Calculated properties

Crystal & Symmetry & Case & Functional & a [Å] & Unit-cell edge length c [Å] & ρ$_{calc}$ [g/cc] & avg. NN distance r$_{NN}$ [Å] \\
\hline
ZrV$_{2}$Se$_{4}$Te$_{2}$ & P3m1, #156 & FM spin arrangement & rev-vdW-DF2 & 3.586 & 18.66 & 6.108 & 2.613 \\